First-principles data

formula, case, functional, remark, tail tilt ⟨θ⟩ from the surface normal [deg]
uncoated TiN(100) substrate, "ordered monolayer of the phosphonic acid C11H26NO3P (R-PO(OH)2 → RPO3H* + ½ H2, R = 11-aminoundecyl), molecules packed at 4.48 per nm², 2 to a cell", rev-vdW-DF2, this kind of calculation missed its lab check; such tilts were far too large, 39.5
"bare CoSi2(111), ending in a Si-Co-Si trilayer", "ordered monolayer of the amine C18H39N (R-NH2 → RNH2*, R = octadecyl), molecules packed at 5.47 per nm², 2 to a cell", rev-vdW-DF2, this kind of calculation missed its lab check; such tilts were far too large; not every molecule is bonded to the surface, 0.5
clean Al(111) single-crystal surface, "ordered monolayer of the sulfonic acid C12H26O3S (R-SO3H → RSO3* + ½ H2, R = dodecyl), molecules packed at 4.15 per nm², 2 to a cell", rev-vdW-DF2, this kind of calculation missed its lab check; such tilts were far too large, 42
uncoated RuO2(110) substrate, "ordered monolayer of the carboxylic acid C7H6O2 (R-COOH → RCOO* + H*, R = phenyl, H* on a surface anion), molecules packed at 3.4 per nm², 2 to a cell", rev-vdW-DF2, "this kind of calculation missed its lab check; r2SCAN+rVV10's magnetism here may be an artefact; such tilts were far too large; without spin, though the layer may be magnetic", 23